Calculated properties

With LC-ωPBE + transition-state theory with a kT/h prefactor, we obtain for a dangling bond on a Si atom bound to one other Si and two O atoms in the vicinity of the SiO2 interface on (110) Si0.75Ge0.25 pseudomorphic to Si (1.4 Å into the amorphous SiO2 from interface 1, total charge 0, reaction: Si• + H2 → Si-H + H) (remark: one path at one site in one model; the released atom ends up bonded, not free; the same calculation in HSE06 missed its lab check) a log10 of the forward rate constant (s⁻¹) from the ZPE-corrected barrier at 125 °C of 4.2, a log10 of the forward rate constant (s⁻¹) from the ZPE-corrected barrier at 400 °C of 8.0, a log10 of the ZPE-corrected reverse rate constant in s⁻¹ at 125 °C of 5.7 and a log10 of the ZPE-corrected reverse rate constant in s⁻¹ at 400 °C of 8.9. With HISS + transition-state theory with a kT/h prefactor, we obtain for a C DB backed by three Si atoms near the interface of SiO2 with the polar faces of 4H-SiC, interface model 4 (0.8 Å into the 4H-SiC from interface 2, the C face, (000-1), of 4H-SiC against SiO2, total charge 0, reaction: C• + H2 → C-H + H) (remark: one path at one site in one model; the same calculation in HSE06 missed its lab check) a log10 of the forward rate constant (s⁻¹) from the ZPE-corrected barrier at 125 °C of 8.2, a log10 of the forward rate constant (s⁻¹) from the ZPE-corrected barrier at 400 °C of 10.4, a log10 of the ZPE-corrected reverse rate constant in s⁻¹ at 125 °C of 8.1 and a log10 of the ZPE-corrected reverse rate constant in s⁻¹ at 400 °C of 10.3. With LC-ωPBE + transition-state theory with a kT/h prefactor, we obtain for a Si dangling bond (backed by two O and one Si) near the interface of SiO2 on Si(110) (1.4 Å into the amorphous SiO2 from interface 1, total charge 0, reaction: Si• + NH3 → Si-NH2 + H) (remark: one path at one site in one model; the released atom ends up bonded, not free; an end point may not be fully relaxed; more than one step, with one saddle converged; not checked against measurements) a log10 of the forward rate constant (s⁻¹) from the ZPE-corrected barrier at 125 °C of 10.8 and a log10 of the forward rate constant (s⁻¹) from the ZPE-corrected barrier at 400 °C of 11.9. Calculations on near-interfacial V_O in an amorphous Al2O3/InGaZnO4 bilayer, both layers amorphous (2.0 Å into the amorphous Al2O3 from interface 2, total charge +2, reaction: H in the O vacancy + H on a nearby anion → the vacancy + H2) with HISS + transition-state theory with a kT/h prefactor (remark: one path at one site in one model; may include a change elsewhere in the stack; the reactants have a lower arrangement; not checked against measurements) yield a log10 of the forward rate constant (s⁻¹) from the ZPE-corrected barrier at 125 °C of 8.9 and a log10 of the forward rate constant (s⁻¹) from the ZPE-corrected barrier at 400 °C of 10.8. With HSE06 + transition-state theory with a kT/h prefactor, we obtain for missing O atom near the interface of amorphous SiO2 with amorphous InGaZnO4, atomistic model 2 (0.5 Å into the amorphous InGaZnO4 from interface 2, total charge 0, reaction: among the atoms of the O vacancy + H2, a step that breaks In-Si, Zn-O and H-H and forms In-O, In-O, In-O, In-H, Zn-O, Zn-O and Si-H) (remark: one path at one site in one model; a more direct path may be much lower; not checked against measurements) a log10 of the forward rate constant (s⁻¹) from the ZPE-corrected barrier at 125 °C of -2.0, a log10 of the forward rate constant (s⁻¹) from the ZPE-corrected barrier at 400 °C of 4.3, a log10 of the ZPE-corrected reverse rate constant in s⁻¹ at 125 °C of -13.5 and a log10 of the ZPE-corrected reverse rate constant in s⁻¹ at 400 °C of -2.5. With HISS + transition-state theory with a kT/h prefactor, we obtain for an O vacancy near the interface of SiO2 on the polar faces of Al0.25Ga0.75N (1.0 Å into the amorphous SiO2 from interface 1, the metal face, (0001), of Al0.25Ga0.75N against SiO2, total charge 0, reaction: the O vacancy + H2 → 2 H on its cations) (remark: one path at one site in one model; the reactants have a lower arrangement; not checked against measurements) a log10 of the forward rate constant (s⁻¹) from the ZPE-corrected barrier at 125 °C of 5.9 and a log10 of the forward rate constant (s⁻¹) from the ZPE-corrected barrier at 400 °C of 9.0. Calculations on a regular Si-O bond near the interface of HfO2/SiO2 on Si0.75Ge0.25(001) strained to Si (0.5 Å into the amorphous SiO2 from interface 1, the upper (001) face of Si0.75Ge0.25 against SiO2, total charge 0, reaction: Si-O + NH3 → Si-NH2 + H-O) with r²SCAN + transition-state theory with a kT/h prefactor (remark: one path at one site in one model; not checked against measurements) yield a log10 of the forward rate constant (s⁻¹) from the ZPE-corrected barrier at 125 °C of -24.8 and a log10 of the forward rate constant (s⁻¹) from the ZPE-corrected barrier at 400 °C of -9.2. Calculations on a two-Si-backed N dangling-bond trap near Si3N4 on polar-face GaN (3.3 Å into the amorphous Si3N4 from interface 2, the N face, (000-1), of GaN against Si3N4, total charge 0, reaction: N• + H2 → N-H + H) with HISS + transition-state theory with a kT/h prefactor (remark: one path at one site in one model; the released atom ends up bonded, not free; more than one step, with one saddle converged; not checked against measurements) yield a log10 of the forward rate constant (s⁻¹) from the ZPE-corrected barrier at 125 °C of 6.9 and a log10 of the forward rate constant (s⁻¹) from the ZPE-corrected barrier at 400 °C of 9.6. Calculations on an O vacancy near the interface of HfO2/SiO2 on the Si(110) substrate (0.5 Å into the amorphous SiO2 from interface 1, the upper (110) face of Si against SiO2, total charge 0, reaction: Si-Si + H2 → Si-H + H-Si) with HISS + transition-state theory with a kT/h prefactor (remark: one path at one site in one model; not checked against measurements) yield a log10 of the forward rate constant (s⁻¹) from the ZPE-corrected barrier at 125 °C of -4.3, a log10 of the forward rate constant (s⁻¹) from the ZPE-corrected barrier at 400 °C of 2.9, a log10 of the ZPE-corrected reverse rate constant in s⁻¹ at 125 °C of -13.4 and a log10 of the ZPE-corrected reverse rate constant in s⁻¹ at 400 °C of -2.4. Calculations on near-interface Si dangling bond (back bonds: 2 N, 1 O) in Si2N2O on Si(001) (3.4 Å into the amorphous Si2N2O from interface 2, total charge 0, reaction: Si• + H2 → Si-H + H) with RPBE + transition-state theory with a kT/h prefactor (remark: one path at one site in one model; the released atom ends up bonded, not free; not checked against measurements) yield a log10 of the forward rate constant (s⁻¹) from the ZPE-corrected barrier at 125 °C of 3.0 and a log10 of the forward rate constant (s⁻¹) from the ZPE-corrected barrier at 400 °C of 7.3. With r²SCAN + transition-state theory with a kT/h prefactor, we obtain for host O atom near the interface of a-Al2O3 on a-In3GaZn2O8 (1.4 Å into the amorphous Al2O3 from interface 2, total charge +1, reaction: O-H → H on another O, sought towards the channel's middle) (remark: one path at one site in one model; may include a change elsewhere in the stack; not checked against measurements) a log10 of the forward rate constant (s⁻¹) from the ZPE-corrected barrier at 125 °C of 4.2, a log10 of the forward rate constant (s⁻¹) from the ZPE-corrected barrier at 400 °C of 8.0, a log10 of the ZPE-corrected reverse rate constant in s⁻¹ at 125 °C of -12.4 and a log10 of the ZPE-corrected reverse rate constant in s⁻¹ at 400 °C of -1.8. With r²SCAN+rVV10 + transition-state theory with a kT/h prefactor, we obtain for a regular In-O bond near the interface of amorphous Al2O3 on cubic bixbyite (Ia3̄) In2O3(001) (0.6 Å into the bixbyite In2O3 from interface 2, total charge 0, reaction: In-O + H2O → In-OH + H-O) (remark: one path at one site in one model; the reactants have a lower arrangement; not checked against measurements) a log10 of the forward rate constant (s⁻¹) from the ZPE-corrected barrier at 125 °C of 6.3 and a log10 of the forward rate constant (s⁻¹) from the ZPE-corrected barrier at 400 °C of 9.2. Calculations on a Si dangling bond back-bonded to three Si atoms near the Al2O3/Si(001) interface (0.5 Å into the Si from interface 2, the lower (001) face of Si against Al2O3, total charge 0, reaction: Si-H → bare Si + H in a nearby bond) with HISS + transition-state theory with a kT/h prefactor (remark: one path at one site in one model; the same calculation in HSE06 missed its lab check) yield a log10 of the forward rate constant (s⁻¹) from the ZPE-corrected barrier at 125 °C of -20.5, a log10 of the forward rate constant (s⁻¹) from the ZPE-corrected barrier at 400 °C of -6.6, a log10 of the ZPE-corrected reverse rate constant in s⁻¹ at 125 °C of 2.8 and a log10 of the ZPE-corrected reverse rate constant in s⁻¹ at 400 °C of 7.2. With HSE06 + transition-state theory with a kT/h prefactor, we obtain for a Si dangling bond (backed by three Si, a centre of the Pb family) near the interface of Si4O5N2 on Si(001) (0.9 Å into the Si from interface 1, total charge 0, reaction: Si-H + HF → Si-F + H2) (remark: one path at one site in one model; the reactants have a lower arrangement; not checked against measurements) a log10 of the forward rate constant (s⁻¹) from the ZPE-corrected barrier at 125 °C of -3.5 and a log10 of the forward rate constant (s⁻¹) from the ZPE-corrected barrier at 400 °C of 3.4. With r²SCAN + transition-state theory with a kT/h prefactor, we obtain for a regular O atom near the interface of amorphous SiO2 on β-Ga2O3(-201) (1.2 Å into the β-Ga2O3 from interface 2, total charge +1, reaction: O-H → H on another O, sought towards the channel's middle) (remark: one path at one site in one model; not checked against measurements) a log10 of the forward rate constant (s⁻¹) from the ZPE-corrected barrier at 125 °C of 3.8, a log10 of the forward rate constant (s⁻¹) from the ZPE-corrected barrier at 400 °C of 7.8, a log10 of the ZPE-corrected reverse rate constant in s⁻¹ at 125 °C of 0.7 and a log10 of the ZPE-corrected reverse rate constant in s⁻¹ at 400 °C of 5.9. Calculations on a Ga DB backed by three N atoms near the interface of SiO2 with the polar faces of GaN (0.7 Å into the GaN from interface 1, the Ga face, (0001), of GaN against SiO2, total charge 0, reaction: Ga• + H2 → Ga-H + H) with LC-ωPBE + transition-state theory with a kT/h prefactor (remark: one path at one site in one model; the released atom ends up bonded, not free; more than one step, with one saddle converged; the reactants have a lower arrangement; not checked against measurements) yield a log10 of the forward rate constant (s⁻¹) from the ZPE-corrected barrier at 125 °C of 6.9 and a log10 of the forward rate constant (s⁻¹) from the ZPE-corrected barrier at 400 °C of 9.6.